First-principles data

At the r2SCAN with the gap of HSE06, with independent particles level, silver copper aluminum selenide (AgCuAl$_{2}$Se$_{4}$) [I-42m, #121] shows a largest principal refractive index at 1310 nm of 2.57.
According to r2SCAN with the gap of HSE06, with independent particles, Ba2Cu2S3 [C2/m] has a largest principal refractive index at 1310 nm of 2.49.
According to r2SCAN with the gap of HSE06, with independent particles, InGeTe$_{3}$ [P-31m, #162] has a largest principal refractive index at 1310 nm of 3.69.
At the r2SCAN with the gap of HSE06, with independent particles level, HgBeSe2 [I-42d] shows a largest principal refractive index at 1310 nm of 2.85.
According to r2SCAN with the gap of HSE06, with independent particles, magnesium gold indium sulfide (Mg$_{2}$AuInS$_{4}$) [Cm, #8] has a largest principal refractive index at 1310 nm of 2.43.
According to r2SCAN with the gap of HSE06, with independent particles, Cu$_{2}$CdSiTeS$_{3}$ [Pmn2$_{1}$, #31] has a largest principal refractive index at 1310 nm of 2.80.
According to r2SCAN with the gap of HSE06, with independent particles, Cu2SiS3 [Cmc21] has a largest principal refractive index at 1310 nm of 2.75.
According to r2SCAN with the gap of HSE06, with independent particles, scandium indium selenide (ScInSe$_{2}$) [R-3m, #166] has a largest principal refractive index at 1310 nm of 3.31.